| Crystal | Space group | Theory | Result |
|---|---|---|---|
| TiMoFe4 | F-43m | r2SCAN meta-GGA | log-log slope of magnetic moment versus volume 1.41; inverse volume compressibility 163 GPa |
| BaMnGa$_{2}$Ge | P4/mmm | r2SCAN meta-GGA | Ge-site V$_{zz}$ -16.3 ×10²¹ V/m²; (V$_{xx}$ − V$_{yy}$)/V$_{zz}$ at the Ge site 0.00; absolute value of eQV_zz/h at the germanium nucleus 77.2 MHz; highest Ge NQR frequency 12.9 MHz |
| Hf$_{3}$Ru$_{4}$In | R$\bar{3}$m | r2SCAN meta-GGA | shortest Hf–Ru bond length 2.70 angstrom; shortest Ru–In bond length 2.81 angstrom |
| BaAg$_{2}$GeSe$_{2}$S$_{2}$ | C2 | r2SCAN+rVV10 | S-site V$_{zz}$ 12.7 ×10²¹ V/m²; (V$_{xx}$ − V$_{yy}$)/V$_{zz}$ at the S site 0.67; absolute value of eQV_zz/h at the sulfur nucleus 21.3 MHz; highest S NQR frequency 11.4 MHz |
| C$_{12}$H$_{16}$Br$_{2}$ | P2$_{1}$/c | r2SCAN+rVV10 | theoretical E$_{g}$ 2.90 eV |
| KCuFe2Cl8 | P-3 | r2SCAN+U+rVV10 | formation energy from the elements -1.18 eV per atom |
| RbPaGeO$_{5}$ | C2/c | r2SCAN shifted to the HSE06 gap | long-wavelength refractive index 1.79; ε$_{inf}$ 3.20; n at 589 nm 1.82; static electronic birefringence 0.056; birefringence at 589 nm 0.059; Abbe number 42 |
| Y3Pd3Zn | Cmcm | r2SCAN meta-GGA | product of resistivity and electron mean free path along the least favourable axis 41.4 ×10⁻¹⁶ Ω m² |